Computed values

At the r2SCAN+rVV10 level, Ca4CuGa3 [Pmm2] shows a shear modulus of 23 GPa and an elastic modulus (E) of 57 GPa.

At the r2SCAN level, Mn2FePb3 [Cmmm] shows a shear modulus of 30 GPa and an elastic modulus (E) of 77 GPa.

At the r2SCAN+U level, Lu$_2$Mo$_4$O$_{15}$ (lutetium molybdenum oxide) [P2$_1$/c] shows a shear modulus of 32 GPa and an elastic modulus (E) of 79 GPa.

According to r2SCAN, CeTi$_4$N$_6$ (cerium titanium nitride) [Cmcm] has a shear modulus of 152 GPa and an elastic modulus (E) of 378 GPa.